Simulation summary

compound; space group; system; theory; remark; result
a single Mn adatom at a B step (with a triangular microfacet) of Au(111); -; -; transition-state theory on PBEsol with r2SCAN+rVV10's prefactor; "the same calculation in r2SCAN+rVV10 missed its lab check on barriers; the adatom is metastable, as it's lower once it enters or rearranges the surface"; "rate per path of descending the step by a hop (25 °C) 370000 s⁻¹; rate per path of descending the step by a hop (100 °C) 8.7e+06 s⁻¹; rate per path of descending the step by a hop (250 °C) 3.2e+08 s⁻¹; rate per path of descending the step by a hop (400 °C) 2.3e+09 s⁻¹"
ZrO2:Si,Ce (3.12 and 3.12 cat%, respectively) in the monoclinic P21/c phase; -; stress-free, one quasi-random Zr30SiCeO64 cell; r2SCAN+rVV10; -; "mean Born effective charge of Si 3.88 e; mean Born effective charge of Zr 5.30 e; mean Born effective charge of Ce 5.46 e; mean Born effective charge of O -2.63 e"
α-alumina; R-3c; O(i)-La(Al) associate, charge +2, spin 1, about C1 symmetry; DD-PBE0 on HSE06 geometries; -; "net spin on all the Al atoms -0.02 electrons; net spin on all the La atoms 0.02 electrons; net spin on all the O atoms 2.00 electrons"
alpha-quartz silica; -; point defect Cd(Si), charge +2, spin 2, about C2 symmetry, nucleus: Si with 4 O at 1.60 to 1.63 Å, 3.44 Å from the atom with the most spin, mean of 2 alike; PBEsol on HSE06 geometries; "a lower, rearranged state exists; the ground state is unsure; the isotropic part lacks core polarization"; "isotropic ²⁹Si hyperfine coupling a 1.34 MHz; axial ²⁹Si hyperfine coupling b (A∥ = a + 2b) -0.14 MHz"
defective α-AlF3(01-12) surface with one AlF3 added as an ad-unit; -; "ligand transfer F* + TiCl4 → Cl* + TiFCl3, which hands Cl to the added Al atom (originally bonded to 5 F; already with 1 Cl in place of as many F), 1.92 nm² cell"; transition-state theory on RPBE//r2SCAN+rVV10; "r2SCAN+rVV10 missed its lab check on barriers; a higher saddle may lie on the way; a lower path may exist; the barrier may be largely the molecule's release from another site; this method's largest rise lies between other states"; "log10 of the rate of crossing the barrier in s⁻¹ (from the gas at 1 Torr, per free site, 250 °C) -5.8; log10 of the rate of crossing the barrier in s⁻¹ (from the gas at 1 Torr, per free site, 350 °C) -4.4"
bcc W Σ3 (112)[1-10] coherent twin boundary with B at the boundary; -; interstitial, 2.71 solute atoms per nm²; PBEsol + spin-orbit coupling + Landauer transport; "the same calculation in r2SCAN missed its lab check on pure metals' clean boundaries; may not be converged"; "specific resistance added to the clean boundary's 0.17 fΩ m²; specific resistance 1.35 fΩ m²; mean electron reflection probability 51.4 %; Landauer conductance per area 0.3796 ×10¹⁵ S/m²"
hexagonal lanthanum oxide; P-3m1; Hf(La)-Al(La) associate, in its lowest form at each charge; DFT (r2SCAN); not checked against measurements; "transition level above valence band (+1/-1) 4.03 eV; pressure coefficient of the transition level's height above the valence band (+1/-1) 7 meV/GPa; pressure coefficient of the transition level's depth below the conduction band (+1/-1) -6 meV/GPa"
MnCl2(10-14); -; reaction Mn* + 2 Cl* + H2(g) → Mn vacancy + MnHCl(g) + HCl(g) at a top Mn atom (originally bonded to 5 Cl), 1.58 nm² cell; RPBE//r2SCAN+rVV10; r2SCAN+rVV10 missed its lab check on which materials etch; overall reaction energy per atom removed 2.71 eV
vacancy-compensated Al-doped rocksalt Zn0.67Mg0.33O (Al on 4.17% and vacancies on 2.08% of all cation sites); -; stress-free, one quasi-random Zn29Mg16Al2O48 cell; DFT (r2SCAN); the same calculation in r2SCAN+rVV10 missed its lab check; energy relative to the wurtzite phase 36.5 meV per formula unit
excess Ti atom in non-crystalline HfAl2O5; -; charge 0, mean over cells' lowest sites; DFT (r2SCAN); "a learned potential made the glass; an electronic state is unsure"; "Bader charge of Ti 1.42 e; net spin moment 1 μB"
NH3-mediated hydrolytic cleavage of the Si–Si bond of the silicon model cluster SiH2(OH)-SiH3 in water; -; 3 further explicit waters, etchant at 1 mol/L, associative path; LC-ωPBE-D3(BJ)/SMD//B3LYP-D4; "this method missed its lab check; the change with temperature is unreliable"; log10 of the Eyring rate per bond in s⁻¹ (80 °C, 1 mol/L of etchant) 1.4
β-Si3N4; P63/m; C on Si's site next to Hf on Si's site, charge 0, atom: N with 1 C at 1.35 Å, 1 Si at 1.72 Å and 1 Hf at 2.04 Å, 1.3 Å from the defect; DFT (r2SCAN); -; "Bader charge of N (ground state) -1.78 e; change in the Bader charge of N (from the perfect crystal) 0.53 e"
clean GaN(10-10) surface; -; "B atom (in B2H6; bonded to 4 H) of reacted B2H6 (rearranged), coverage 1.01 per nm²"; HSE06 ΔSCF on r2SCAN+rVV10 geometries; "not checked against measurements; other products may be lower"; core-level B 1s binding-energy shift (relative to B bonded to 4 H and B in gaseous B2H6) -2.78 eV
reconstructed amorphous InGaZnO4 with OH, plus 3.4 HF per nm²; -; recoil ejection of Zn from the surface, kick along the outward normal to the Zn atom, which has 3 Zn-O and 1 Zn-F bonds to the surface and lies 1.29 Å below the highest atom, 1.16 nm² cell at 0 K, one trajectory after a recoil of 10.38 eV; r2SCAN molecular dynamics; "may be off, as the trajectory didn't conserve energy well; a learned potential made the glass"; "gain in potential energy (at 10.3 fs) 0.60 eV; gain in potential energy (at 19.3 fs) 1.40 eV; gain in potential energy (at 29.8 fs) 2.80 eV; gain in potential energy (at 41.8 fs) 4.72 eV; gain in potential energy (at 58.3 fs) 6.68 eV; gain in potential energy (at 104.82 fs) 6.20 eV"
a-In-Ga-O (cation ratio In:Ga = 1:5); -; In atom (bonded to 6 O at 2.07 to 2.36 Å), defect-free, quenched sample 3; HSE06 on r2SCAN geometries; "such values missed their lab check, which had only other elements; a learned potential made the glass; the sign means little, as η is near 1"; quadrupole coupling C_Q of ¹¹⁵In -185 MHz
HZO; Pc; v(O)-Ta(Hf) associate, polar orthorhombic phase, Hf and Zr in alternate (001) planes, charge -2, spin 1/2, on the O site with 1 Hf and 2 Zr at a mean 2.11 Å, about C1 symmetry, nucleus: O with 1 Hf at 2.05 Å, 1 Ta at 2.12 Å and 1 Zr at 2.15 Å, 2.12 Å from the atom with the most spin; hybrid DFT (HSE06); -; "principal ¹⁷O hyperfine value (smallest in size) -0.33 MHz; principal ¹⁷O hyperfine value (middle in size) -0.34 MHz; principal ¹⁷O hyperfine value (largest in size) -14.1 MHz; core-polarization part of the isotropic ¹⁷O hyperfine coupling 2.41 MHz"
gas-phase dissociative ionization e⁻ + Ni(OH)(iPr-amd) → Ni(iPr-amd) + OH⁺ + 2 e⁻; -; iPr-amd: N,N'-diisopropylacetamidinato; r2SCAN-D4//ωB97X-D3(BJ); not checked against measurements; thermochemical threshold energy at 0 K 17.09 eV
reaction SiH3CH3* → CH3* + SiH3* on Ni/Si-terminated NiSi(111) precovered with 1.3 iPr-amd per nm²; -; 1.54 nm² cell, iPr-amd: N,N'-diisopropylacetamidinate; optB88-vdW//rev-vdW-DF2; "the same calculation in rev-vdW-DF2 missed its lab check on clean surfaces' barriers; the clean surface was searched harder than the layer; only an estimate, as no saddle converged; the clean surface's cell may differ in width; it binds differently on the clean surface"; energy of the transition state less that on the clean surface, both relative to the gas -0.13 eV
F-Si(100)(2×1) with one Si-F bond on each dimer atom; -; one impact of a neutral 75 eV Ar atom, incident along the normal, on a line that passes 1.31 Å from Si 2.5 Å below the top and 0.63 Å from Si 3.9 Å below the top, slab at 0 K, depths below the host's highest atom, negative above it; r2SCAN molecular dynamics; "the slab is thin for this impact; one trajectory, not a mean"; depth of the projectile (at 550.6 fs) 3.49 Å
reaction Ir(EtCp)(chd)* → Ir(cyclo[C(CHCH3)CHCHCHCH])(chd)* + H* on Ir(211) precovered with 7.7 O per nm²; -; 1.82 nm² cell, chd: 1,3-cyclohexadiene; harmonic transition-state theory on RPBE//rev-vdW-DF2; "an adsorbate's ring lies on the surface, and has nearly left its metal; DFT didn't follow the whole path; may be too fast, as any rise to the separated fragments isn't counted; the reactant is unbound in this method, so this means little"; "log10 of the forward rate constant in s⁻¹ (200 °C) 7.4; log10 of the forward rate constant in s⁻¹ (300 °C) 8.3; log10 of the forward rate constant in s⁻¹ (400 °C) 9.0"
hexagonal wurtzite Al0.67Sc0.33N(0001) slab between the Ti-terminated (111) surfaces of two TiN electrodes shorted together; -; 8 cation planes thick, ordered alloy with zigzag chains of the rarer cation, rock-salt TiN strained to fit the film, single domain, with In in place of all the outermost cations at its top interface, at the top electrode; RPBE on r2SCAN+rVV10 geometries; "the same calculation in r2SCAN+rVV10 missed its lab check; the electrode is strained by up to 5.6%; an interface reacted; includes any change in the interface's bonding"; change in the electron barrier on polarization switching (pointing away from the electrode minus toward it) 0.71 eV
4H-silicon carbide; -; S(C)-Be(Si) associate, 4H polytype, charge +1, spin 1/2, on the hexagonal site of Si and the quasi-cubic site of C, about C1 symmetry, nucleus: C with 4 Si at 1.88 to 1.89 Å, 2.98 Å from the atom with the most spin; hybrid DFT (HSE06); -; "isotropic ¹³C hyperfine coupling a 8.21 MHz; axial ¹³C hyperfine coupling b (A∥ = a + 2b) 5.58 MHz; net spin on the atom (in its Voronoi cell) 0.049 electrons; net s spin on the atom (in its PAW sphere) 0.002 electrons; net p spin on the atom (in its PAW sphere) 0.030 electrons"
amorphous-phase In2O3; -; hydroxyl's O at interstitial H (charge +1); HSE06 ΔSCF on r2SCAN geometries; "a learned potential made the glass; some sites aren't minima in HSE06; some sites include a lasting rearrangement of the glass"; scatter (1σ) of the core-level O 1s binding-energy shift (over 29 sites) 0.38 eV
MgF2 surface with (110) orientation; -; "ligand transfer F* + AlCl(CH3)2 → CH3* + AlFCl(CH3), which hands CH3 to a top Mg atom (originally bonded to 5 F; already with 1 CH3 in place of as many F), 1.58 nm² cell"; rev-vdW-DF2//r2SCAN+rVV10; "not checked against measurements; the ligand ends on another atom"; reaction energy (from the separated reactants to the separated products) 1.01 eV